Ruddlesden-Popper Ba2SnO4 (I4/mmm), bands: hse06, direction: fastest, kelvin: 228, field: 300, length: 50 by ensemble Monte Carlo (on r²SCAN's valleys corrected by HSE06) => electron vd,max (228 K) 1.79 10⁷ cm/s, field required for 90% of maximum electron velocity at 228 K 410 kV/cm, drop in electron drift velocity from its peak to its value at twice the peak field at 228 K 19 %, electron vd at 300 kV/cm, 228 K 1.40 10⁷ cm/s, average energy per electron at 228 K in an electric field of 300 kV/cm 0.080 eV, transient electron drift velocity averaged over the initial 50 nm at 300 kV/cm and 228 K 1.37 10⁷ cm/s